DFT results

tetragonal Ca1 Fe2 N1 Si2 (I4/mmm, no. 139) | DFT-HSE06 | volume per atom 14.2 Å³/atom
tetragonal Ca1 Ga1 Ti1 (P4/nmm, no. 129) | HSE12s+SOC | calculated E$_g$ 0.00 eV
orthorhombic Na3 S2 Se2 Ta1 (Fmm2, no. 42) | PET-OMAD-S (machine-learned potential) | bulk modulus K 24 GPa
tetragonal Mg2 O3 Zn1 (I4/mmm, no. 139) | PET-MAD-S 1.6 (machine-learned potential) | volume per atom 9.4 Å³/atom
TaTiZnGa (I-4m2), on the lattice of ZrTiZnGa | HSE03+SOC | calculated E$_g$ 0.00 eV
hexagonal Lu1 Na1 O2 (P6$_3$/mmc, no. 194) | DFT-HSE06 | calculated E$_g$ 5.27 eV
L12 NbZn$_3$ | mBEEF | near-Fermi-level density of states (DOS, window half-width ≈ 0.2 eV) 0.330 states/eV per atom | Fermi velocity averaged over the Fermi surface 5.729 10⁵ m/s
cubic CrS$_2$ (chromium disulfide) (Pa$\bar{3}$, no. 205) | TM | volume per atom 15.4 Å³/atom
rhombohedral ordered Mg$_{0.4}$Cd$_{0.6}$Se (R$\bar{3}$m, no. 166) | SevenNet-l3i5 (machine-learned potential) | volume per atom 22.7 Å³/atom
orthorhombic Al1 Ba1 Ga1 Se4 (Ama2, no. 40), +1.5% axial strain in the [001] direction | DD-RSH-CAM | calculated E$_g$ 3.96 eV
monoclinic Cu1 Lu1 S3 Sn1 (P2$_1$/m, no. 11) | DFT-r2SCAN | polycrystalline shear wave velocity 2.040 km/s | Θ$_D$ (elastic) 244.2 K
L12 TiPt3 (Pm-3m) | DFT-PBEsol (remark: without LO-TO splitting) | ω$_{max}$(Γ) 178 cm-1